DFT results

Calculations on Sc4P3S (Cmmm) with vdW-DF3-opt2 yield a density of electronic states g(E) within roughly 0.4 eV on either side of the Fermi level of 0.243 states/eV per atom. With DFT-PBEsol, we obtain for a nickel dopant on a palladium site in Pd2TeSe6 (P-31m) (on 1 of 6 sublattice sites) a density of electronic states g(E) within roughly 0.4 eV on either side of the Fermi level of 0.489 states/eV per atom. With r2SCAN+SOC, we obtain for a neutral sulfur self-interstitial in NbWMoS6 (P3m1) (36-atom simulation cell) (remark: doubtful: the cell, or its vacuum, may be too small for this result) a density of electronic states g(E) within roughly 0.4 eV on either side of the Fermi level of 0.287 states/eV per atom. Calculations on a neutral Si-on-Fe antisite (14-fold site) in Fe6BSi2 (P31m) (27-atom cell) with DFT (r2SCAN) yield a density of electronic states g(E) within roughly 0.4 eV on either side of the Fermi level of 0.425 states/eV per atom, a degree of spin polarisation around EF of -58.31 %, a total magnetization of the cell of 34.98 μB and a largest local spin magnetic moment μ_spin of 2.436 μB. Calculations on a neutral tantalum vacancy (site 4 of 5) in ordered Ta7W0.5Mo0.5 (P4/mmm) (32-atom simulation cell) with hybrid DFT (HSE06) yield a density of electronic states g(E) within roughly 0.4 eV on either side of the Fermi level of 0.928 states/eV per atom. With DFT-PBEsol, we obtain for a lead dopant on a tin site in Ga5AlSn (P4/mmm) (on 1 of 4 sublattice sites) a density of electronic states g(E) within roughly 0.4 eV on either side of the Fermi level of 0.392 states/eV per atom. Calculations on Zr2TiSnTe8 (P2/m) with HSE06+D3(BJ) yield a density of electronic states g(E) within roughly 0.4 eV on either side of the Fermi level of 0.297 states/eV per atom. Calculations on CoPt3Ni2Al6 (C2/m) with DFT (r2SCAN) (remark: not the ground state) yield a density of electronic states g(E) within roughly 0.4 eV on either side of the Fermi level of 0.338 states/eV per atom, a degree of spin polarisation around EF of -7.10 % and a largest local spin magnetic moment μ_spin of 1.461 μB.